Within optB88-vdW, SrBrI in P3m1 is found to have a shear modulus (Hill average) of 7.23 GPa, a Young's modulus (Hill average) of 18.59 GPa, an elastic constant C11 of 31.10 GPa, an elastic constant C12 of 9.51 GPa and an elastic constant C13 of 9.38 GPa.
Within PBEsol, orthorhombic IrNiSi2 in Pmn21 (+3% equibiaxial strain in (001)) is found to have a density of states within about 0.2 eV of the Fermi level of 0.205 states/eV per atom, an energy relative to the unstrained cell of 23.96 meV/atom and a mean in-plane stress, positive in tension of 9.390 GPa.
Within PBE, tetragonal Ag2Li4BiSb in P4/nmm is found to have a density of states within about 0.4 eV of the Fermi level of 0.175 states/eV per atom.
Within HSE06, α-PbF2 is found to have a theoretical band gap of 5.6 eV. Experiment gives PbF2 (cubic, Fm-3m) a band gap of 5.0 eV.
A 2D form of GeSb2S4 was studied in HSE06@PBE, where its theoretical smallest direct gap equals 0.870 eV.
rhombohedral CrFe3O6 in R3 was studied in PBEsol (remark: doubtful: it includes the strain energy of another functional's geometry), where its energy of formation equals -1.5 eV/atom.
Within WC, Ba2HfZrP4 in P4mm (+2% biaxial strain in the (001) plane) (remark: doubtful) is found to have a density of states within about 0.2 eV of the Fermi level of 0.077 states/eV per atom.
monoclinic CoPt2NiSi4 in Pm (+1% uniaxial deformation along [001]) was studied in PBEsol, where its volume equals 13 Å³/atom.
A 2D form of CuNiO4 was studied in PBEsol, where its lattice constant a equals 2.810 Å, its lattice constant b equals 4.975 Å, its mean distance to the nearest neighbour equals 1.855 Å, its height between the outermost atoms equals 1.946 Å, its shortest distance from Ni to its first shell of neighbours equals 1.843 Å and its longest distance from Ni to its first shell of neighbours equals 1.855 Å.
Within HSE06@PBE, a 2D form of Bi2Se2Te (+1% equibiaxial in-plane strain) is found to have a theoretical smallest direct gap of 1.754 eV.
A 2D form of PdBr2 (in the unit cell of NiBr2) was studied in LDA, where its density of states within about 0.2 eV of the Fermi level equals 1.574 states/eV per atom.
HfTiCSi in Pmn21 (-1.2% biaxial strain in the (001) plane) was studied in SCAN, where its density of states within about 0.2 eV of the Fermi level equals 0.385 states/eV per atom, its energy relative to the unstrained cell equals 4.409 meV/atom and its mean in-plane stress, positive in tension equals -4.097 GPa.